Simulation summary

| Formula | Space group | System | Functional | Remark | Formation energy [eV] |
|---|---|---|---|---|---|
| Cd₁₀SSe₅Te₄ | P1 | neutral copper interstitial, relative to the pure elements, supercell of 40 atoms | HSE | doubtful: it includes the strain energy of another functional's geometry | 1.6 |
| FeGa₁₂Y₄ | Im-3m | neutral yttrium self-interstitial, relative to the pure elements, supercell of 34 atoms | HSE | doubtful: it includes the strain energy of another functional's geometry | 3.4 |
| AgCu₄Ti | F-43m | neutral copper-site vacancy, relative to the pure elements, supercell of 24 atoms | optB86b-vdW | doubtful: it includes the strain energy of another functional's geometry | 0.9 |
| B4PAs2Sb | Pmm2 | neutral As vacancy (site 1 of 2), 32-atom cell, from the pure elements | r²SCAN | - | 5.8 |
| In₃Sb₃Sc₁₀ | P-62m | neutral antimony-site vacancy, relative to the pure elements, supercell of 32 atoms | GGA-PBEsol | - | 4.0 |
| GaIn₃Mg₁₂ | P4/mmm | neutral indium-on-magnesium antisite (site 3 of 5), relative to the pure elements, supercell of 32 atoms | PET-MAD-S 1.6 (machine-learned potential) | - | 0.0 |
| Au4AgCu2Sn5 | P3m1 | neutral Ag-on-Sn antisite (site 5 of 5), 36-atom cell, from the pure elements | GGA-PBEsol | doubtful | 0.7 |
| SeTe₅Zn₆ | Pm | neutral tellurium-site vacancy (site 4 of 5), relative to the pure elements, supercell of 24 atoms | GGA-PBEsol | - | 3.3 |
| Au₁₁PtSr | P-1 | neutral gold-site vacancy (site 7 of 7), relative to the pure elements, supercell of 26 atoms | r²SCAN | - | 0.4 |
| CuPdSn₄ | Fmmm | neutral copper-on-tin antisite, relative to the pure elements, supercell of 24 atoms | r2SCAN+D3(BJ)-ATM | doubtful | 0.2 |
| Al₄AsP₃ | Amm2 | neutral arsenic-site vacancy, relative to the pure elements, supercell of 32 atoms | DFT-LDA | doubtful: it includes the strain energy of another functional's geometry | 4.1 |
| Ti2SiMoC4 | P3m1 | neutral Ti-on-Mo antisite (site 2 of 2), 48-atom cell, from the pure elements | GGA-PBEsol | - | -1.3 |
| Au₁₂InMg₃ | P4/mmm | neutral gold-site vacancy (site 5 of 5), relative to the pure elements, supercell of 32 atoms | r²SCAN | - | 0.3 |
| Ca₃SrZn₈ | P3m1 | neutral zinc-site vacancy (site 4 of 4), relative to the pure elements, supercell of 36 atoms | r²SCAN | - | 1.0 |
| Cu₄Hf₃Si₄ | C2/m | neutral silicon-site vacancy (9-fold site), relative to the pure elements, supercell of 33 atoms | GGA-PBEsol | - | 2.6 |
| AlBaGe | P6₃/mmc | neutral barium self-interstitial, relative to the pure elements, supercell of 48 atoms | r2SCAN+SOC | doubtful: it includes the strain energy of another functional's geometry | 2.0 |
| Ba4SrGaAl5 | P-6m2 | neutral Ba vacancy (14-fold site), 33-atom cell, from the pure elements | PET-OMat-S (machine-learned potential) | - | 1.4 |
| Al₂GaLa₅ | I4/mcm | neutral aluminum-site vacancy, relative to the pure elements, supercell of 32 atoms | PET-OMat-S (machine-learned potential) | - | 1.3 |
| AgZn₆Zr₂ | P6/mmm | neutral zirconium-on-zinc antisite, relative to the pure elements, supercell of 27 atoms | SevenNet-l3i5 (machine-learned potential) | - | 1.1 |
| Ag₂As₂CaLi₂ | R-3m | neutral silver-site vacancy, relative to the pure elements, supercell of 28 atoms | MS-B86bl | doubtful: it includes the strain energy of another functional's geometry | 0.3 |
| Pd5Au | C2/m | neutral Au-on-Pd antisite (site 3 of 3), 36-atom cell, Au-rich | GGA-PBEsol | - | -0.1 |
| full-Heusler Ga₂LiRh | - | neutral lithium-on-rhodium antisite, relative to the pure elements, supercell of 64 atoms | HSE | doubtful: it includes the strain energy of another functional's geometry | 1.7 |
| GaAl5PAs5 | R3 | neutral Al vacancy (site 3 of 3), 24-atom cell, from the pure elements | SCAN | doubtful: it includes the strain energy of another functional's geometry | 4.6 |
| AgCa₂Pd₄Sb₃ | P-4m2 | neutral silver-on-palladium antisite (site 3 of 3), relative to the pure elements, supercell of 30 atoms | GGA-PBEsol | - | 0.8 |